First-principles data

HSE06 hybrid DFT predicts that Sr2BaCa3N2Sb2 (space group Fmmm) (remark: doubtful: it includes the strain energy of another functional's geometry) has an energy of mixing ΔE<sub>mix</sub> (reference states: SrCa<sub>2</sub>NSb and SrBa<sub>2</sub>NSb, both in space group P4/mmm) of 23.41 meV per atom.
HSE06 hybrid DFT gives a neutral Zn vacancy (site 8 of 8) in Zn8SSe7 (space group R3m) (48-atom cell, from the pure elements) (remark: doubtful: it includes the strain energy of another functional's geometry) a defect formation enthalpy ΔH<sub>f</sub> of 4.5 eV.
r2SCAN meta-GGA predicts that substitutional Li (Li<sub>C</sub>) in rhombohedral graphite (carbon) (space group R-3m) (substituted fraction x = 1/64) (remark: doubtful: the cell's symmetry or starting geometry may have kept it from a lower structure) has a total magnetic moment per cell of 3 μB and a maximum spin magnetic moment on a single atom of 0.379 μB.
SevenNet-l3i5 (machine-learned potential) gives Pt<sub>4</sub>Ru<sub>5</sub>(001) (space group I4/mmm) (film thickness 5.7 Å) a surface energy σ of 2.1 J m-2.
r2SCAN meta-GGA predicts that the (100) face of Ta<sub>2</sub>Si (ditantalum silicide) (space group I4/mcm) (film thickness 9.2 Å) has a surface energy σ of 3.4 J m-2.
r2SCAN meta-GGA predicts that Ga<sub>2</sub>Ag<sub>5</sub>Ba(010) (space group Immm) (film thickness 3.8 Å) (remark: doubtful) has an electron work function of 3.7 eV.
r²SCAN+rVV10 gives neutral Ta on the Zr site (Ta<sub>Zr</sub>) in TaZrSeTe<sub>3</sub> (space group P3m1) (supercell of 24 atoms) a DOS near E<sub>F</sub> (about ±0.4 eV) of 0.470 states/eV per atom.
DFT (PBEsol) predicts that GaZnAgS<sub>3</sub> (space group Cm) has an E<sub>f</sub> of -0.6 eV atom⁻¹.
MS0 gives Zn<sub>2</sub>Ni<sub>3</sub>W(101) (space group P4/mmm) (film thickness 7.7 Å) a DOS near E<sub>F</sub> (about ±0.2 eV) of 0.606 states/eV per atom.
r²SCAN+D3(BJ)-ATM predicts that the (100) surface of KNa4I5 (space group Immm) (4.6 Å film) has an electron affinity of 1.7 eV.
DFT (PBEsol) gives a (100)-oriented film of AuNb<sub>2</sub> (thickness ≈ 8 Å, Zr substituted for the outermost Nb) an average nearest-neighbor distance ⟨d<sub>NN</sub>⟩ of 2.796 Å, a separation of the outermost nuclei along the surface normal of 6.767 Å and a separation between a replacement atom and the closest atom in the rest of the thin film of 2.801 Å.
r2SCAN meta-GGA gives NiFeTi<sub>4</sub>(101) (space group P4/mmm) (film thickness 11.3 Å) a DOS near E<sub>F</sub> (about ±0.2 eV) of 0.961 states/eV per atom.